Calculated properties

Within RPBE, C2H4 adsorbed on bare Pt(111) (coverage 0.94 per nm², intact) is found to have a min. d(C–Pt), adsorbate C to surface Pt of 2.12 Å.